First-principles data

| crystal | case | theory | remark | result |
|---|---|---|---|---|
| clean Cu(111) | reaction AlMe3 → AlMe2* + Me* (AlMe3 = trimethylaluminium) at a full inhibitor layer of butanethiol (bound by BuSH → C4H9S* + ½ H2; 6.1 per nm²), in-plane cell area 1.48 nm², pressure of the gas 10 Pa | transition-state theory on rev-vdW-DF2//r2SCAN+rVV10 | not checked against measurements; a higher saddle may lie on the way; no saddle was found; the inhibitors move aside, over an unknown barrier; the product can fall back, so it assumes a further step that takes 1 s; the products lie above the transition state; with estimated vibrations | base-10 logarithm of the per-site net rate in s⁻¹ at 150 °C, assuming no competing reactions -46.5; base-10 logarithm of the per-site net rate in s⁻¹ at 250 °C, assuming no competing reactions -40.0; base-10 logarithm of the per-site net rate in s⁻¹ at 350 °C, assuming no competing reactions -35.6 |
| amorphous SiO$_2$ dried to 1.4 free OH per nm², with strained Si atoms exposed | reaction RuO4 → RuO4* (with its Ru=O added across a bond of the surface's Si, which opens), in-plane cell area 1.45 nm², pressure of the gas 10 Pa | transition-state theory on optB88-vdW//r2SCAN+rVV10 | r2SCAN+rVV10 missed its lab check on sticking probabilities; no saddle was found; one patch of a glass that a learned potential made; the product can fall back, so it assumes a further step that takes 1 s; the slab has a lower form | base-10 logarithm of the per-site net rate in s⁻¹ at 150 °C, assuming no competing reactions -2.9; base-10 logarithm of the per-site net rate in s⁻¹ at 250 °C, assuming no competing reactions -4.9; base-10 logarithm of the per-site net rate in s⁻¹ at 350 °C, assuming no competing reactions -6.2; base-10 logarithm of the per-site net rate in s⁻¹ at 450 °C, assuming no competing reactions -7.1 |
| bare Mo(110) | reaction Mo(cht)(CO)3 → Mo(cht)(CO)2* + CO* (Mo(cht)(CO)3 = tricarbonyl(cycloheptatriene)molybdenum) at a full inhibitor layer of acetylacetone (enol) (bound by Hacac → C5H7O2* + ½ H2; 3.3 per nm²), less one molecule per cell,, 1.54 nm² cell, gas at 10 Pa | transition-state theory on rev-vdW-DF2//r2SCAN+rVV10 | not checked against measurements; a higher saddle may lie on the way; a spectator ligand has slipped on or left its metal; no saddle was found; the product can fall back, so it assumes a further step that takes 1 s; the products lie above the transition state; with estimated vibrations | base-10 logarithm of the per-site net rate in s⁻¹ at 150 °C, assuming no competing reactions -7.1; base-10 logarithm of the per-site net rate in s⁻¹ at 250 °C, assuming no competing reactions -9.0; base-10 logarithm of the per-site net rate in s⁻¹ at 350 °C, assuming no competing reactions -10.2 |
| β-Si3N4(0001) with 6.0 Cl and 6.0 NH per nm² | reaction Cl* + BuSH → SBu* + HCl (BuSH = butanethiol), 1.50 nm² cell, gas at 10 Pa | transition-state theory on ωB97M-V//r2SCAN+rVV10 | r2SCAN+rVV10 missed its lab check on sticking probabilities | base-10 logarithm of the per-site net rate in s⁻¹ at 150 °C, assuming no competing reactions -21.9; base-10 logarithm of the per-site net rate in s⁻¹ at 250 °C, assuming no competing reactions -18.0; base-10 logarithm of the per-site net rate in s⁻¹ at 350 °C, assuming no competing reactions -15.4; base-10 logarithm of the per-site net rate in s⁻¹ at 450 °C, assuming no competing reactions -13.4 |